First-principles data

Q: What does HSE06-D3(BJ)//r²SCAN+rVV10 give for an inhibitor layer of (dimethylamino)trimethylsilane (bound by SiMe3(NMe2) + H* → SiC3H9* + C2H7N) on β-Si3N4(0001) with 6.0 OH/nm² and 6.0 NH/nm² (1.50 nm² cell) (remark: r2SCAN+rVV10 missed its lab check on layers' densities and losses; the slab has a lower form)?
A: The saturation density of molecules, until sites are exhausted or further molecules bind over 0.5 eV more weakly than the first is 2.0 molecules per nm².

Task: estimate the r²SCAN+rVV10 result for an inhibitor layer of 1,3-diisopropylimidazol-2-ylidene (bound by IiPr → IiPr*) on clean (111) surface of copper (1.48 nm² cell) (remark: this method missed its lab check on layers' densities and losses).
Answer: saturation density of molecules, until sites are exhausted or further molecules bind over 0.5 eV more weakly than the first 1.3 molecules per nm²

Q: What does r²SCAN+rVV10 give for an inhibitor layer of butanethiol (bound by BuSH + OH* → C4H9S* + H2O) on hydroxylated h-La2O3(0001) with 10.0 OH nm⁻² (1.20 nm² cell) (remark: this method missed its lab check on layers' densities and losses; the slab has a lower form)?
A: The saturation density of molecules, until sites are exhausted or further molecules bind over 1.0 eV more weakly than the first is 5.8 molecules per nm².

Task: estimate the ωB97M-V//r²SCAN+rVV10 result for an inhibitor layer of HCOOH (bound by HCOOH + OH* → CHO2* + H2O) on a-Al2O3 with an OH site density of 7.2 sites/nm² (1.11 nm² cell) (remark: r2SCAN+rVV10 missed its lab check on layers' densities and losses; one patch of a glass that a learned potential made; sensitive to the site; the slab has a lower form).
Answer: saturation density of molecules, until sites are exhausted or further molecules bind over 0.8 eV more weakly than the first 4.5 molecules per nm²

Task: estimate the r²SCAN+rVV10 result for an inhibitor layer of bis(dimethylamino)dimethylsilane (bound by SiMe2(NMe2)2 + H* → SiC4H12N* + C2H7N) on a-SiO2 with an OH site density of 4.1 sites/nm² (1.45 nm² cell) (remark: this method missed its lab check on layers' densities and losses; one patch of a glass that a learned potential made; the slab has a lower form).
Answer: saturation density of molecules, until sites are exhausted or further molecules bind over 0.7 eV more weakly than the first 2.1 molecules per nm²

Task: estimate the optB88-vdW//r²SCAN+rVV10 result for an inhibitor layer of C6H6 (bound by C6H6 → C6H6*) on bare Ru(0001) (1.57 nm² cell) (remark: r2SCAN+rVV10 missed its lab check on layers' densities and losses).
Answer: saturation density of molecules, until sites are exhausted or further molecules bind over 1.2 eV more weakly than the first 2.5 molecules per nm²

Q: What does ωB97M-V//r²SCAN+rVV10 give for an inhibitor layer of CF3COOH (bound by CF3COOH + OH* → C2O2F3* + H2O) on a-HfO2 with an OH site density of 6.7 sites/nm² (1.19 nm² cell) (remark: r2SCAN+rVV10 missed its lab check on layers' densities and losses; one patch of a glass that a learned potential made)?
A: The saturation density of molecules, until sites are exhausted or further molecules bind over 1.0 eV more weakly than the first is 4.2 molecules per nm².

Task: estimate the RPBE//r²SCAN+rVV10 result for an inhibitor layer of 1,2-ethanedithiol (bound by ethanedithiol → C2H5S2* + ½ H2) on bare TiN(100) surface (1.78 nm² cell) (remark: r2SCAN+rVV10 missed its lab check on layers' densities and losses).
Answer: saturation density of molecules, until sites are exhausted or further molecules bind over 0.9 eV more weakly than the first 2.8 molecules per nm²

Task: estimate the rev-vdW-DF2//r²SCAN+rVV10 result for an inhibitor layer of (dimethylamino)trimethylsilane (bound by SiMe3(NMe2) → SiC3H9* + C2H6N*) on Mo(110) with a (2×1) array of threefold-coordinated O adatoms at a coverage of 0.5 ML (1.82 nm² cell) (remark: r2SCAN+rVV10 missed its lab check on layers' densities and losses; sensitive to the site).
Answer: saturation density of molecules, until sites are exhausted or further molecules bind over 0.6 eV more weakly than the first 1.1 molecules per nm²

Q: What does optB88-vdW//r²SCAN+rVV10 give for an inhibitor layer of aniline (bound by aniline → C6H6N* + H*, opening a bond of the surface) on 2×1 reconstruction of Si(100) with one OH and one H coadsorbed on each dimer and OH at the same end of every dimer in a row (1.18 nm² cell) (remark: r2SCAN+rVV10 missed its lab check on layers' densities and losses; this layer may not form)?
A: The saturation density of molecules, until sites are exhausted or further molecules bind over 0.5 eV more weakly than the first is 2.5 molecules per nm².

Task: estimate the rev-vdW-DF2//r²SCAN+rVV10 result for an inhibitor layer of acetylacetone (enol) (bound by Hacac + OH* → C5H7O2* + H2O) on non-crystalline RuO2 skin on Ru(0001) carrying 3.8 OH groups per nm² (native oxide of ruthenium, modelled) (1.57 nm² cell) (remark: r2SCAN+rVV10 missed its lab check on layers' densities and losses; its electronic state is in doubt; one patch of a glass that a learned potential made; sensitive to the site).
Answer: saturation density of molecules, until sites are exhausted or further molecules bind over 1.2 eV more weakly than the first 2.5 molecules per nm²

Task: estimate the optB88-vdW//r²SCAN+rVV10 result for an inhibitor layer of ethanol (bound by EtOH + OH* → C2H5O* + H2O) on a-Ta2O5 with an OH site density of 4.7 sites/nm² (1.27 nm² cell) (remark: r2SCAN+rVV10 missed its lab check on layers' densities and losses; one patch of a glass that a learned potential made; the slab has a lower form).
Answer: saturation density of molecules, until sites are exhausted or further molecules bind over 0.7 eV more weakly than the first 4.7 molecules per nm²

Q: What does optB88-vdW//r²SCAN+rVV10 give for an inhibitor layer of p-toluidine (bound by toluidine → C7H8N* + ½ H2) on bare W(110) (1.48 nm² cell) (remark: r2SCAN+rVV10 missed its lab check on layers' densities and losses)?
A: The saturation density of molecules, until sites are exhausted or further molecules bind over 2.0 eV more weakly than the first is 2.0 molecules per nm².

Task: estimate the optB88-vdW//r²SCAN+rVV10 result for an inhibitor layer of aniline (bound by aniline → C6H6N* + ½ H2) on bare WC(0001), ending in W (0.88 nm² cell) (remark: r2SCAN+rVV10 missed its lab check on layers' densities and losses; another form of the layer is likelier).
Answer: saturation density of molecules, until sites are exhausted or further molecules bind over 2.0 eV more weakly than the first 3.4 molecules per nm²

Task: estimate the ωB97M-V//r²SCAN+rVV10 result for an inhibitor layer of trimethoxy(propyl)silane (bound by Si(nPr)(OMe)3 + H* → SiC5H13O2* + CH4O) on a-WO3 with 4.1 OH/nm² (W native oxide model) (1.46 nm² cell) (remark: r2SCAN+rVV10 missed its lab check on layers' densities and losses; one patch of a glass that a learned potential made).
Answer: saturation density of molecules, until sites are exhausted or further molecules bind over 1.0 eV more weakly than the first 2.0 molecules per nm²

Task: estimate the ωB97M-V//r²SCAN+rVV10 result for an inhibitor layer of butanethiol (bound by BuSH + OH* → C4H9S* + H2O) on a-TiO2 with an OH site density of 4.1 sites/nm² (1.46 nm² cell) (remark: r2SCAN+rVV10 missed its lab check on layers' densities and losses; one patch of a glass that a learned potential made; the full layer is unfavourable at 200 °C and 100 Pa).
Answer: saturation density of molecules, until sites are exhausted or further molecules bind over 0.6 eV more weakly than the first 2.7 molecules per nm²

Task: estimate the HSE06-D3(BJ)//r²SCAN+rVV10 result for an inhibitor layer of (dimethylamino)trimethylsilane (bound by SiMe3(NMe2) + H* → SiC3H9* + C2H7N) on (0001) facet of wurtzite-type ZnO bearing 5.6 bridging hydroxyl (OH) groups per square nanometer (1.44 nm² cell) (remark: r2SCAN+rVV10 missed its lab check on layers' densities and losses; this layer may not form).
Answer: saturation density of molecules, until sites are exhausted or further molecules bind over 0.5 eV more weakly than the first 2.8 molecules per nm²